First-principles data

Bi2(SeO3)3 (P2_1/c, No. 14) by r2SCAN meta-GGA -> hole Frohlich coupling 11.7
SrCoIrB2 (strontium cobalt iridium boride) (I-4m2, No. 119), iridium-193 Mössbauer spectra by r2SCAN meta-GGA -> quadrupole splitting (Ir) 5.34 mm/s, field gradient Vzz (Ir) 34.6 ×10²¹ V/m², field gradient's asymmetry (Ir) 0.00